| crystal | symmetry | method | highest zone-centre vibration of the computed cell [cm⁻¹] |
|---|---|---|---|
| Cd₂ZnSe₂Te | I4̄m2, no. 119 | PBEsol | 192.7 |